RPBE gives C diffusion in bulk Ru (remark: the same calculation in r2SCAN missed its lab check) a migration barrier of interstitial C of 1.39 eV.

PBEsol gives C diffusion along the Σ11 (332)[1-10] symmetric tilt grain boundary in bcc Mo (remark: the same calculation in r2SCAN missed its lab check) a barrier to interstitial diffusion of C along [1-10] of 2.25 eV and a barrier to interstitial diffusion of C along [11-3] of 1.27 eV.